Relaxed structures from a DFT study of Ga on Si's site near the interface of amorphous SiO2 on amorphous InGaZnO4 (model 2)

They can include metastable forms and reference structures, such as a clean host or a free molecule. Learned potentials proposed many of the starting structures, and made any amorphous part.

A periodic cell (Ga21In20O150Si34Zn20, net moment 1 μB), relaxed in HSE06:
245
Lattice="11 0 0 0 11 0 0 0 26.7144" pbc="T T T"
O 6.965 1.42 0.143
In 8.372 5.716 0.088
In 0 9.051 0.084
O 3.528 9.071 0.124
Zn 9.025 1.154 0.21
O 7.235 3.911 0.54
Zn 10.722 3.515 0.619
O 6.732 6.887 0.75
Zn 5.884 0.121 0.944
O 6.802 9.449 0.929
O 9.75 10.561 1
Ga 2.551 10.54 1.1
Zn 2.682 7.578 1.218
O 9.774 7.858 1.343
Zn 2.35 2.581 1.721
O 3.982 6.274 1.711
O 4.236 0.032 1.798
O 9.511 2.404 1.756
O 1.468 9.187 1.805
O 0.997 4.079 2.03
O 9.07 5.333 2.077
O 1.644 0.87 2.152
In 8.505 9.241 2.272
Zn 10.566 0.755 2.431
Zn 10.721 6.559 2.353
In 7.904 3.428 2.596
In 5.744 6.667 2.598
O 1.507 6.846 2.94
O 3.524 3.357 2.968
In 2.861 5.275 3.193
O 6.61 2.023 3.392
O 7.476 7.647 3.463
Ga 4.563 10.275 3.475
O 6.763 5.077 3.64
Ga 1.646 8.601 3.631
O 8.925 10.815 3.55
O 3.539 8.77 3.729
In 0.083 3.629 3.825
Ga 8.498 5.986 3.816
O 6.356 10.198 3.783
Zn 4.809 2.41 4.016
O 0.158 1.653 4.22
Zn 1.916 0.833 4.26
Ga 7.357 0.672 4.435
O 9.155 4.059 4.382
O 4.444 6.271 4.422
O 10.076 6.711 4.417
O 3.863 0.634 4.504
O 0.928 10.017 4.61
Zn 10.092 0.123 5.139
O 1.546 4.66 5.078
Zn 6.886 8.692 5.126
Ga 5.739 5.15 5.322
Ga 3.717 7.724 5.462
O 1.788 7.791 5.546
O 4.568 3.668 5.588
O 8.622 1.347 5.654
O 5.028 9.015 5.981
Ga 2.771 3.636 6.126
In 0.251 6.354 6.109
O 6.635 6.724 6.129
O 8.282 9.59 6.148
O 6.17 0.967 6.245
O 2.343 1.831 6.26
In 9.017 3.241 6.396
O 7.052 4.224 6.397
In 4.317 0.067 6.513
Ga 1.096 9.495 6.457
O 10.995 10.984 6.907
O 3.95 6.7 7.045
O 9.553 5.303 7.08
Zn 7.854 0.385 7.297
Zn 6.156 2.694 7.258
Ga 7.742 5.794 7.304
O 2.693 9.905 7.264
Ga 0.884 1.502 7.395
O 10.862 3.018 7.385
O 10.871 8.344 7.447
Zn 5.559 7.741 7.499
Ga 9.054 8.852 7.601
O 2.808 4.125 7.884
O 8.034 2.269 8.146
O 1.042 6.105 8.166
O 8.232 7.383 8.315
Ga 2.939 5.957 8.357
O 4.424 0.623 8.586
Zn 10.925 4.53 8.602
O 8.358 10.104 8.837
Zn 3.324 2.51 8.864
O 5.402 3.08 8.989
O 7.151 5.287 9.047
O 1.647 1.455 9.069
O 5.419 8.749 9.057
Ga 0.626 7.827 9.229
In 3.549 9.711 9.159
O 2.533 7.763 9.552
Ga 8.575 2.696 9.832
O 4.12 5.756 9.816
Ga 8.671 6.206 9.804
Ga 5.623 4.669 9.887
O 9.458 4.402 10.118
O 0.416 9.564 10.066
Zn 9.773 10.607 10.104
O 9.952 1.533 10.172
O 10.298 7.065 10.241
In 7.006 9.014 10.316
In 5.304 1.369 10.389
Ga 0.685 2.006 10.505
O 3.709 2.641 10.838
O 1.065 3.809 10.828
O 3.444 10.557 11.036
O 7.338 2.13 11.131
Ga 3.639 7.082 11.133
O 7.832 7.185 11.145
O 6.061 10.656 11.315
O 8.675 9.804 11.643
Ga 2.756 3.913 11.652
O 5.916 4.743 11.715
In 1.534 10.102 11.715
Zn 10.612 4.725 11.835
O 5.242 7.867 11.862
O 0.89 1.094 12.076
O 2.968 5.677 12.249
In 9.614 7.96 12.246
O 2.668 8.264 12.283
In 7.522 0.385 12.592
Zn 6.866 3.369 12.674
In 6.608 6.423 12.716
In 4.345 9.649 12.728
O 10.734 6.321 12.835
Zn 1.424 7.053 13.184
O 0.285 9.041 13.271
O 2.637 3.401 13.419
O 10.446 3.515 13.523
O 6.153 1.846 13.566
O 8.053 4.615 13.584
O 8.104 7.454 13.775
O 2.389 10.507 13.763
In 1.001 2.092 13.851
O 8.838 0.892 14.091
O 5.584 10.478 14.125
In 3.436 5.064 14.283
O 5.256 6.177 14.406
Si 1.098 9.852 14.448
Si 9.251 4.028 14.497
Si 5.534 0.966 14.805
O 0.101 0.049 14.939
O 8.883 9.47 15.011
O 2.154 6.504 15.065
O 4.033 1.494 15.16
O 8.676 2.704 15.335
Si 8.157 8.062 15.266
Si 9.486 10.943 15.256
O 4.039 8.201 15.625
O 1.592 2.493 15.715
Si 5.294 7.177 15.715
O 1.445 8.924 15.714
O 9.733 4.905 15.786
O 6.625 8.05 15.81
Si 2.515 7.768 16.031
Si 3.115 2.385 16.122
O 6.37 1.054 16.16
O 3.853 3.944 16.173
O 9.017 7.288 16.372
O 9.205 0.377 16.745
Ga 7.93 1.64 16.79
Si 9.355 5.868 17.046
O 5.057 6.166 16.954
Si 4.681 4.67 17.43
O 3.135 1.892 17.643
O 2.495 7.505 17.604
O 5.986 3.824 17.759
O 8.095 5.286 17.865
O 10.517 6.138 18.135
O 8.225 2.64 18.218
O 0.75 0.736 18.412
Si 7.422 3.966 18.529
O 3.757 4.728 18.725
Si 2.011 1.73 18.781
O 1.397 3.15 19.242
Si 2.53 7.894 19.171
O 9.876 9.728 19.273
O 2.949 9.425 19.445
Si 10.85 0.014 19.561
Si 10.813 6.507 19.694
O 1.097 7.476 19.759
O 3.619 7.018 19.946
O 2.894 1.048 19.958
O 7.263 4.125 20.118
Si 3.762 5.442 20.186
O 9.923 1.096 20.347
O 9.666 7.39 20.435
O 0.053 5.092 20.46
Si 2.55 10.577 20.522
Si 1.207 3.962 20.628
Si 9.289 8.957 20.613
O 0.956 10.492 20.642
O 2.563 4.76 21.006
O 5.127 5.316 20.971
O 7.7 9.025 20.971
Si 6.446 4.55 21.434
Si 9.398 0.562 21.788
O 0.955 2.846 21.766
O 9.817 9.95 21.842
O 7.779 0.518 21.883
O 3.209 10.451 21.962
Si 7.254 9.998 22.221
O 5.943 3.257 22.262
O 7.316 5.561 22.302
O 5.664 9.87 22.304
O 10.035 1.491 22.939
Si 4.418 10.61 22.996
Si 0.446 2.258 23.171
O 4.881 1.114 23.335
O 9.602 5.003 23.416
O 8.856 7.424 23.407
Si 8.264 5.918 23.547
Si 5.333 2.631 23.599
O 7.844 9.734 23.716
O 1.383 1.231 24.022
O 3.981 3.369 24.164
O 0.448 3.483 24.206
O 0.939 6.004 24.283
Si 8.883 8.693 24.408
O 3.934 9.927 24.365
Si 10.77 4.899 24.499
O 6.469 2.798 24.754
O 3.214 7.374 24.781
O 7.547 5.662 24.939
O 10.308 9.216 24.874
Si 2.065 6.391 25.376
Si 4.013 8.668 25.361
O 5.588 8.305 25.475
Si 1.217 1.292 25.647
Si 3.479 3.54 25.688
O 8.173 8.202 25.808
O 2.79 4.984 25.883
O 10.228 4.91 26.047
O 10.799 1.845 26.19
O 2.383 2.399 26.23
O 1.555 10.842 26.262
Si 6.362 2.88 26.371
O 1.321 7.159 26.584
Si 6.752 8.231 26.558
O 4.762 3.178 26.652

A periodic cell (Ga21In20O150Si34Zn20, charge +1), relaxed in HSE06:
245
Lattice="11 0 0 0 11 0 0 0 26.7144" pbc="T T T"
O 6.98 1.424 0.149
In 8.385 5.717 0.072
In 0.008 9.058 0.07
O 3.539 9.066 0.122
Zn 9.034 1.164 0.203
O 7.247 3.916 0.534
Zn 10.741 3.519 0.598
O 6.744 6.883 0.746
Zn 5.886 0.113 0.911
O 6.808 9.444 0.92
O 9.758 10.57 0.996
Ga 2.562 10.54 1.086
Zn 2.684 7.579 1.203
O 9.784 7.867 1.333
Zn 2.368 2.588 1.701
O 3.985 6.279 1.712
O 4.245 0.037 1.785
O 9.534 2.421 1.76
O 1.475 9.192 1.796
O 1.015 4.093 2.012
O 1.656 0.877 2.139
O 9.079 5.345 2.073
Zn 10.729 6.567 2.337
In 8.514 9.247 2.256
Zn 10.584 0.76 2.409
In 7.913 3.443 2.581
In 5.749 6.678 2.588
O 1.506 6.854 2.946
O 3.503 3.353 3
In 2.857 5.281 3.178
O 6.621 2.043 3.386
O 7.476 7.662 3.459
Ga 4.565 10.281 3.459
O 8.928 10.816 3.546
O 6.768 5.094 3.639
Ga 1.648 8.613 3.618
O 3.54 8.777 3.729
In 0.077 3.632 3.789
Ga 8.504 6.007 3.804
O 6.355 10.209 3.787
Zn 4.822 2.413 4.007
Zn 1.925 0.843 4.231
O 0.165 1.662 4.21
Ga 7.372 0.681 4.405
O 9.164 4.081 4.382
O 4.436 6.273 4.433
O 10.07 6.74 4.423
O 3.868 0.641 4.492
O 0.934 10.027 4.604
Zn 10.099 0.149 5.119
O 1.534 4.67 5.073
Zn 6.884 8.708 5.118
Ga 5.748 5.167 5.311
Ga 3.711 7.729 5.459
O 8.617 1.369 5.64
O 4.59 3.669 5.599
O 1.784 7.802 5.556
O 5.015 9.026 5.979
Ga 2.775 3.634 6.082
In 0.259 6.358 6.091
O 6.627 6.755 6.135
O 6.155 0.988 6.25
O 2.336 1.837 6.237
O 8.255 9.62 6.172
In 9.008 3.266 6.381
O 7.06 4.262 6.403
Ga 1.095 9.509 6.446
In 4.313 0.068 6.493
O 10.981 10.995 6.897
O 9.553 5.34 7.105
O 3.936 6.73 7.077
Zn 6.127 2.727 7.221
Zn 7.84 0.414 7.27
Ga 7.737 5.833 7.305
O 2.683 9.928 7.269
Ga 0.867 1.524 7.358
O 10.841 3.041 7.393
Zn 5.547 7.776 7.495
O 10.877 8.369 7.468
Ga 9.069 8.884 7.596
O 2.801 4.112 7.848
O 8.01 2.296 8.135
O 1.053 6.135 8.197
Ga 2.933 5.914 8.339
O 8.227 7.43 8.326
O 4.406 0.651 8.579
Zn 10.901 4.567 8.597
Zn 3.312 2.502 8.823
O 8.379 10.136 8.856
O 1.629 1.465 9.036
O 5.417 3.11 8.982
O 5.399 8.799 9.047
O 7.116 5.353 9.059
Ga 0.617 7.848 9.24
In 3.523 9.753 9.161
O 2.516 7.836 9.638
Ga 8.555 2.749 9.806
Ga 8.656 6.245 9.808
Ga 5.597 4.699 9.879
O 4.03 5.713 9.865
O 9.929 1.595 10.149
O 9.428 4.444 10.141
O 0.386 9.566 10.118
Zn 9.803 10.675 10.093
In 7.033 9.074 10.23
O 10.285 7.091 10.261
In 5.296 1.399 10.352
Ga 0.671 2.064 10.447
O 3.695 2.667 10.8
O 1.063 3.858 10.809
O 7.331 2.151 11.136
Ga 3.545 7.133 11.146
O 7.82 7.282 11.127
O 3.421 10.604 11.053
O 6.06 10.671 11.301
Ga 2.779 3.998 11.579
O 5.928 4.772 11.72
O 8.711 9.924 11.71
O 5.181 7.866 11.812
In 1.513 10.13 11.754
Zn 10.623 4.726 11.88
O 0.827 1.107 11.984
In 9.631 7.996 12.223
O 2.902 5.744 12.271
O 2.662 8.363 12.415
In 7.555 0.447 12.535
In 4.417 9.671 12.641
Zn 6.85 3.389 12.675
In 6.552 6.503 12.662
O 10.728 6.347 12.857
O 2.777 3.4 13.336
Zn 1.415 7.073 13.257
O 0.222 9.106 13.326
O 10.555 3.404 13.533
O 6.288 1.781 13.619
O 8.116 4.434 13.671
O 8.069 7.5 13.718
In 1.262 1.988 13.753
O 2.152 10.799 13.835
O 5.52 10.448 14.153
In 3.46 5.056 14.28
O 8.883 1.077 14.445
O 5.297 6.146 14.408
Si 9.34 3.825 14.502
Si 1.017 9.895 14.524
Si 5.544 0.927 14.826
O 4.078 1.547 15.134
O 2.187 6.476 15.085
O 8.727 9.527 15.067
O 8.754 2.298 15.205
Si 8.166 8.012 15.239
O 0.006 10.921 15.262
O 1.621 2.497 15.648
O 4.099 8.167 15.636
Si 9.444 10.864 15.575
Si 5.328 7.121 15.739
O 1.541 8.908 15.667
O 9.683 4.62 15.878
O 6.687 7.942 15.882
Si 2.574 7.746 16.035
Si 3.122 2.383 16.123
O 6.354 0.984 16.203
O 3.832 3.939 16.197
O 9.157 7.164 16.17
O 9.046 0.283 17.029
Ga 7.814 1.592 16.989
Si 9.365 5.781 16.992
O 5.043 6.129 16.976
Si 4.673 4.637 17.453
O 3.12 1.837 17.62
O 2.514 7.495 17.603
O 6 3.786 17.707
O 8.032 5.381 17.817
O 10.499 6.078 18.099
O 8.288 2.768 18.191
O 0.744 0.692 18.412
Si 7.404 4.053 18.507
Si 2.007 1.685 18.777
O 3.806 4.667 18.781
O 1.404 3.113 19.221
Si 2.519 7.862 19.177
O 9.899 9.671 19.276
O 2.93 9.389 19.467
Si 10.849 10.974 19.573
Si 10.791 6.456 19.664
O 1.077 7.423 19.725
O 2.904 1.011 19.943
O 3.603 6.98 19.948
O 7.202 4.2 20.082
Si 3.745 5.413 20.229
O 9.9 1.053 20.333
O 0.021 5.037 20.422
O 9.648 7.339 20.409
Si 2.549 10.554 20.538
Si 1.183 3.919 20.61
Si 9.286 8.908 20.614
O 0.955 10.486 20.665
O 2.522 4.735 21.008
O 7.696 8.985 20.963
O 5.077 5.313 21.07
Si 6.434 4.568 21.452
O 0.93 2.797 21.739
Si 9.388 0.524 21.784
O 9.811 9.91 21.837
O 7.769 0.482 21.862
O 3.208 10.449 21.976
Si 7.245 9.963 22.21
O 5.992 3.241 22.257
O 7.329 5.577 22.291
O 5.656 9.838 22.291
O 10.025 1.455 22.931
Si 4.43 10.6 22.997
Si 0.433 2.23 23.159
O 4.915 1.101 23.321
O 9.609 4.997 23.398
O 8.883 7.422 23.402
Si 8.278 5.92 23.539
Si 5.363 2.618 23.591
O 7.835 9.715 23.708
O 1.38 1.215 24.011
O 4.007 3.356 24.149
O 0.444 3.467 24.179
O 0.95 5.989 24.27
Si 8.889 8.692 24.402
O 3.95 9.931 24.374
Si 10.778 4.888 24.479
O 6.49 2.79 24.753
O 3.217 7.375 24.773
O 7.556 5.661 24.927
O 10.307 9.234 24.867
Si 2.073 6.384 25.364
Si 4.022 8.663 25.357
O 5.594 8.292 25.47
Si 1.225 1.287 25.636
Si 3.495 3.534 25.67
O 8.183 8.194 25.802
O 2.805 4.978 25.866
O 10.235 4.904 26.028
O 10.811 1.845 26.186
O 2.396 2.394 26.214
O 1.561 10.838 26.254
Si 6.375 2.88 26.368
O 4.773 3.176 26.646
O 1.326 7.149 26.575
Si 6.761 8.223 26.55

A periodic cell (Ga41In40O300Si69Zn40, charge +1), relaxed in HSE06:
490
Lattice="11 11 0 -11 11 0 0 0 26.7144" pbc="T T T"
In -2.655 5.694 0.032
O -7.465 9.07 0.123
In 0.002 9.055 0.083
O 3.537 9.064 0.134
O 6.97 12.405 0.108
In -2.614 16.716 0.103
In 0.008 20.047 0.078
Zn 9.03 12.149 0.191
Zn -1.979 12.163 0.227
O -4.035 12.422 0.176
O -3.757 3.896 0.508
Zn -0.284 3.519 0.601
Zn -0.267 14.514 0.628
O -3.764 14.915 0.561
O -4.276 6.868 0.738
O 6.742 6.885 0.754
O -4.176 9.438 0.917
O 6.804 9.446 0.924
Zn -5.117 11.098 0.937
Zn 5.884 11.118 0.923
O -1.247 10.569 1.006
O 9.757 10.557 0.985
Ga -8.444 10.543 1.096
Ga 2.558 10.535 1.106
Zn 2.683 7.574 1.221
Zn 2.686 18.584 1.218
O -1.223 18.851 1.335
O -1.206 7.879 1.36
O -1.487 2.404 1.741
Zn 2.346 2.594 1.709
O 3.987 6.273 1.723
Zn 2.361 13.581 1.726
O 3.984 17.278 1.711
O 1.475 9.185 1.811
O -6.76 11.029 1.802
O 4.243 11.036 1.795
O -1.481 13.412 1.775
O 1.471 20.192 1.804
O 0.991 4.092 2.013
O -1.941 5.345 2.047
O 1.006 15.082 2.039
O -9.355 11.877 2.142
O -1.922 16.333 2.095
O 1.653 11.87 2.158
Zn -0.268 6.547 2.328
In -2.482 9.247 2.28
In 8.512 9.242 2.257
Zn -0.432 0.761 2.416
Zn -0.422 11.757 2.432
Zn -0.274 17.561 2.356
In -3.089 3.443 2.575
In -5.253 6.674 2.596
In 5.752 6.668 2.599
In -3.093 14.432 2.609
O 1.508 17.853 2.945
O 1.509 6.846 2.95
O -7.505 14.353 2.997
O 3.527 14.36 2.981
In 2.867 5.283 3.207
In 2.861 16.278 3.186
O -4.391 13.038 3.413
O 6.62 13.034 3.373
O 7.48 7.648 3.458
O -3.525 7.662 3.464
Ga -6.436 10.282 3.484
Ga 4.566 10.278 3.469
O 8.937 10.825 3.525
O -4.228 5.09 3.636
Ga 1.642 8.606 3.633
O -2.075 10.818 3.567
Ga 1.649 19.607 3.631
O -7.459 8.775 3.728
O 3.537 8.776 3.741
O -4.236 16.084 3.656
In 0.095 3.634 3.812
Ga -2.494 6.003 3.793
O -4.645 10.208 3.799
O 6.36 10.205 3.774
In 0.079 14.632 3.828
Ga -2.497 16.993 3.826
Zn -6.195 13.416 4.025
Zn 4.824 13.413 4.014
O 0.168 1.661 4.22
Zn -9.082 11.838 4.239
O 0.159 12.656 4.222
Zn 1.924 11.839 4.262
O -1.832 4.07 4.364
O 4.443 6.276 4.442
O -0.921 6.721 4.412
Ga -3.64 11.681 4.441
Ga 7.377 11.678 4.397
O -1.844 15.07 4.404
O 4.449 17.277 4.421
O -0.921 17.719 4.429
O -7.144 11.642 4.508
O 3.875 11.638 4.506
O 0.935 10.023 4.619
O 0.927 21.024 4.611
O 1.543 4.665 5.094
Zn -4.112 8.705 5.141
Zn 6.884 8.696 5.107
Zn -0.907 11.145 5.142
Zn 10.099 11.123 5.128
O 1.547 15.672 5.075
Ga -5.258 16.155 5.331
Ga 5.751 16.17 5.319
Ga -7.279 7.729 5.46
Ga 3.711 7.732 5.468
O 1.795 18.802 5.55
O 1.781 7.798 5.56
O 8.63 12.36 5.626
O -6.431 14.674 5.604
O 4.591 14.674 5.592
O -2.389 12.36 5.668
O -5.984 9.031 5.987
O 5.033 9.018 5.978
Ga 2.77 3.632 6.13
In 0.257 6.364 6.106
O -4.361 6.75 6.137
O 6.631 6.737 6.147
O 8.314 9.577 6.082
Ga 2.785 14.648 6.105
In 0.26 17.357 6.106
O -2.743 9.615 6.206
O 6.176 11.979 6.24
O 2.337 12.847 6.232
O -4.851 11.983 6.277
O -8.648 12.829 6.289
In -1.969 3.261 6.37
O -3.929 4.254 6.393
In -2.004 14.258 6.412
O -3.958 15.24 6.425
Ga 1.1 9.507 6.467
In -6.706 11.087 6.526
In 4.333 11.058 6.507
Ga 1.099 20.505 6.455
O -0.007 10.996 6.905
O 10.994 10.995 6.917
O 3.959 17.696 7.044
O -1.43 5.329 7.082
O 3.93 6.73 7.076
O -1.465 16.335 7.126
Zn 6.159 13.717 7.226
Ga -3.248 5.819 7.306
O -8.316 9.918 7.28
O 2.702 9.906 7.275
Zn -3.163 11.394 7.31
Zn 7.865 11.414 7.254
Zn -4.868 13.71 7.28
Ga -3.275 16.816 7.331
Ga 0.88 1.515 7.41
O -0.139 3.037 7.395
Ga 0.877 12.525 7.363
O -0.153 14.038 7.384
O -0.126 19.341 7.432
Zn -5.451 7.765 7.502
Zn 5.548 7.759 7.501
O -0.117 8.374 7.495
Ga -1.938 19.85 7.544
Ga -1.934 8.879 7.641
O 2.808 4.123 7.892
O 2.811 15.125 7.866
O 8.058 13.303 8.113
O 1.061 6.138 8.214
O -2.994 13.273 8.165
O 1.047 17.105 8.16
O -2.762 7.4 8.325
Ga 2.945 16.952 8.348
Ga 2.946 5.935 8.371
O -2.796 18.44 8.361
Zn -0.088 4.567 8.596
O 4.432 11.625 8.582
O -6.614 11.65 8.611
Zn -0.078 15.541 8.613
O 8.392 10.154 8.743
Zn 3.338 13.504 8.822
O -2.634 10.103 8.91
Zn -7.696 13.523 8.895
O 1.657 12.456 9.026
O -5.594 14.105 9.031
O 5.418 14.087 8.966
O -3.85 5.316 9.059
O -5.61 8.761 9.068
O 5.427 8.775 9.056
O -9.382 12.486 9.102
O -3.855 16.308 9.072
In -7.483 9.728 9.182
In 3.554 9.738 9.175
Ga 0.645 18.824 9.209
Ga 0.623 7.851 9.275
O 2.548 18.749 9.541
O 2.528 7.831 9.659
Ga -2.399 2.74 9.788
Ga -2.34 6.243 9.821
Ga -2.441 13.702 9.845
O 4.089 16.718 9.834
Ga -2.31 17.191 9.818
O 4.098 5.768 9.853
Ga -5.383 15.699 9.928
Ga 5.624 15.669 9.876
Zn 9.855 10.616 9.961
O 0.488 20.583 10.011
O -1.538 4.436 10.123
O -1.049 12.557 10.131
O -1.063 1.544 10.213
In 7.105 8.999 10.191
O 0.387 9.553 10.183
Zn -1.224 10.641 10.18
O -1.547 15.398 10.153
O -0.686 18.076 10.228
O -0.718 7.088 10.272
In -4.017 9.048 10.309
In -5.715 12.389 10.392
In 5.316 12.377 10.371
Ga 0.69 13.02 10.447
Ga 0.671 2.029 10.55
O 3.704 13.625 10.791
O 1.075 14.814 10.818
O 1.038 3.825 10.904
O -7.295 13.681 10.876
O -7.581 10.556 11.07
O 3.474 10.596 11.069
O 7.346 13.17 11.07
Ga 3.615 18.081 11.128
Ga 3.598 7.124 11.171
O -3.169 7.26 11.16
O -3.654 13.129 11.182
O -3.152 18.166 11.155
O 6.125 10.641 11.277
O -4.964 10.67 11.299
O 8.746 9.761 11.462
Ga 2.792 14.935 11.592
Ga 2.735 3.946 11.692
In -9.499 10.113 11.738
O 5.896 15.748 11.707
O 5.239 7.853 11.835
O -2.319 9.907 11.78
In 1.569 10.114 11.789
O -5.042 15.775 11.761
Zn -0.418 4.761 11.89
O -5.793 7.86 11.89
Zn -0.375 15.656 11.894
O 0.847 12.079 11.99
O 0.898 1.116 12.122
O 2.931 16.68 12.249
In -1.362 18.953 12.205
O 2.96 5.723 12.285
In -1.371 8.006 12.27
O 2.607 19.243 12.27
O 2.727 8.365 12.435
In 7.7 11.437 12.362
In 4.528 9.678 12.637
In -3.555 11.377 12.639
In -4.376 6.425 12.715
Zn -4.083 14.4 12.688
Zn 6.862 14.381 12.665
In -4.396 17.5 12.724
O -0.23 6.381 12.848
In -6.716 9.615 12.763
O -0.292 17.288 12.847
Zn 1.41 18.001 13.18
Zn 1.442 7.115 13.279
O 0.236 20.076 13.276
O 0.276 9.085 13.385
O 2.794 14.353 13.351
O 2.602 3.449 13.463
O -2.976 4.721 13.502
O 6.201 12.772 13.451
O -0.671 3.528 13.584
O -0.434 14.355 13.561
O -4.729 12.861 13.674
O -2.84 15.46 13.721
O -2.89 7.502 13.799
O -8.593 10.434 13.8
In 1.282 12.955 13.774
O -2.907 18.613 13.754
In 0.915 2.161 13.874
O 2.162 10.831 13.871
O 8.947 11.622 13.879
O -5.404 10.51 14.086
O 5.518 10.445 14.228
In 3.475 5.089 14.303
In 3.451 16.044 14.26
O -5.746 6.171 14.394
O 5.33 6.16 14.449
Si -1.859 4.13 14.539
O -2.136 12.086 14.458
Si -1.633 14.796 14.541
Si 1.088 20.823 14.475
Si 1.049 9.912 14.569
Si 5.619 11.972 14.748
Si -5.479 11.964 14.833
O -2.319 9.598 15.029
O -10.857 11.03 15.026
O 2.225 6.533 15.099
O -6.974 12.521 15.125
O 2.134 17.439 15.076
Si 9.505 10.917 15.182
O 4.187 12.558 15.238
O -2.275 13.294 15.225
Si -2.926 8.115 15.281
O 0.005 10.925 15.285
Si -2.744 18.99 15.319
O -2.651 3.001 15.385
O 8.982 9.415 15.401
O -7.025 8.195 15.548
Si -1.559 10.889 15.577
O 1.563 2.491 15.729
O -1.241 5.109 15.696
Si -5.758 7.194 15.678
O 4.164 8.176 15.717
O 1.611 8.967 15.73
O 1.674 13.462 15.668
O 1.381 19.844 15.716
Si 5.388 7.122 15.792
O -4.464 8.114 15.772
O 6.76 7.918 15.949
O 6.611 12.161 16.028
O -1.251 15.499 15.954
Si 2.481 18.72 16.026
Si 2.625 7.779 16.073
Si -7.91 13.382 16.112
Si 3.175 13.402 16.149
O 3.835 3.93 16.197
O -4.7 11.99 16.231
O 3.848 14.981 16.172
O -1.82 17.993 16.161
O -2.102 7.389 16.449
O 9.159 11.748 16.514
Si 8.001 12.866 16.471
O -5.959 6.216 16.945
Si -1.664 5.936 17.025
O 5.082 6.101 17.005
O -1.961 11.278 17.038
Ga -3.222 12.559 17.006
Si -1.599 16.673 17.041
Si 4.621 15.739 17.434
Si -6.325 15.616 17.465
O 2.527 7.49 17.636
O -7.876 12.851 17.62
O 2.55 18.495 17.604
O 3.155 12.915 17.669
O -2.857 5.18 17.819
O -5.016 14.748 17.753
O 5.899 14.892 17.833
O -2.938 16.29 17.861
O 8.008 13.509 17.951
O -0.513 6.219 18.119
O -0.48 17.006 18.157
O -2.757 13.679 18.264
O -10.266 11.713 18.403
O 0.763 11.738 18.434
Si -3.61 3.9 18.464
Si -3.608 14.99 18.554
O 3.625 15.817 18.67
O 3.792 4.671 18.786
Si -9.002 12.707 18.764
Si 2.031 12.724 18.807
O 1.39 3.133 19.216
Si 2.545 7.873 19.203
Si 2.543 18.884 19.175
O -1.092 9.713 19.299
O 1.42 14.14 19.28
O -1.13 20.714 19.254
O -8.039 9.416 19.444
O 2.955 9.404 19.478
Si -0.135 11.013 19.588
Si 10.85 10.991 19.566
Si -0.196 6.511 19.69
Si -0.171 17.471 19.692
O 1.083 18.479 19.7
O 1.108 7.45 19.779
O -8.114 12.038 19.942
O 3.632 6.989 19.968
O 2.922 12.026 19.966
O 3.597 18.02 20.019
O -3.631 3.939 20.072
O -3.796 15.166 20.127
Si 3.747 5.416 20.234
Si 3.78 16.436 20.167
O -1.081 1.08 20.338
O 0.016 5.064 20.402
O -1.079 12.088 20.362
O -1.33 18.364 20.406
O -1.328 7.386 20.46
Si -8.444 10.569 20.518
Si 2.563 10.565 20.546
O 0.132 16.102 20.516
Si 1.173 3.942 20.603
Si -1.698 8.953 20.638
O -10.039 10.472 20.638
Si -1.713 19.93 20.595
O 0.969 10.503 20.671
Si 1.266 14.95 20.671
O 5.245 16.254 20.737
O 2.511 4.753 21.009
O -3.29 9.03 20.978
O 7.7 8.994 20.964
O 2.655 15.704 21.049
O 5.072 5.289 21.084
Si 6.505 15.473 21.34
Si -4.575 15.549 21.482
O 0.918 2.824 21.739
O 9.819 9.927 21.819
Si 9.394 11.54 21.781
Si -1.597 11.559 21.81
O 0.989 13.83 21.797
O -1.175 9.947 21.866
O -3.217 11.513 21.905
O 7.775 11.493 21.866
O 3.211 10.437 21.988
O -7.783 10.464 21.957
O -3.639 5.501 22.206
Si -3.743 9.991 22.235
Si 7.255 9.972 22.212
O 5.913 14.258 22.221
O 5.666 9.844 22.307
O -5.333 9.862 22.305
O -5.019 14.224 22.286
O -3.684 16.559 22.324
O -0.971 1.465 22.935
Si -6.579 10.601 23.001
Si 4.432 10.599 23.006
O -0.959 12.494 22.952
Si 0.436 2.245 23.159
Si 0.457 13.249 23.194
O 4.897 12.107 23.316
O -1.378 5.004 23.378
O -2.173 7.41 23.369
O -6.105 12.097 23.363
O -1.395 15.983 23.429
O -2.125 18.409 23.413
Si -2.738 5.889 23.487
Si -5.648 13.612 23.622
Si 5.33 13.63 23.572
Si -2.726 16.908 23.565
O -3.158 9.718 23.732
O 7.856 9.719 23.704
O -9.617 12.228 24.01
O 1.383 12.213 24.04
O 0.448 3.478 24.185
O -7.001 14.364 24.17
O 3.975 14.355 24.151
O 0.459 14.474 24.226
O 0.945 6 24.28
O 0.944 16.996 24.288
Si -2.121 8.657 24.399
O -7.078 9.907 24.357
O 3.955 9.936 24.387
Si -2.107 19.684 24.406
Si -0.226 4.897 24.477
Si -0.223 15.891 24.51
O 6.471 13.799 24.721
O 3.209 7.382 24.781
O -4.52 13.787 24.782
O 3.226 18.357 24.789
O -3.471 5.621 24.869
O -0.695 9.172 24.869
O -0.682 20.212 24.868
O -3.442 16.657 24.956
Si 2.067 6.391 25.376
Si -6.983 8.658 25.362
Si 4.02 8.665 25.369
Si 2.072 17.378 25.382
O -5.405 8.31 25.471
O 5.59 8.287 25.476
Si 1.222 1.292 25.637
Si 3.487 3.541 25.689
Si 1.218 12.282 25.664
Si 3.482 14.524 25.679
O -2.823 8.14 25.798
O 8.179 8.203 25.807
O 2.799 4.986 25.879
O 2.793 15.968 25.884
O -0.787 4.905 26.019
O -0.763 15.908 26.059
O -0.197 1.846 26.177
O 2.385 2.402 26.223
O -0.197 12.841 26.208
O 2.391 13.384 26.237
O -9.436 10.844 26.255
O 1.548 10.827 26.274
Si 6.368 13.865 26.339
Si -4.637 13.88 26.397
O 1.322 7.149 26.59
Si -4.242 8.216 26.554
Si 6.758 8.225 26.556
O 4.771 14.161 26.633
O 1.329 18.151 26.588
O -6.239 14.181 26.667
